First-principles data

Q: What does optB86b-vdW+U give for Zr2YN3 [P-3m1]?
A: The computed electronic band gap is 0.00 eV.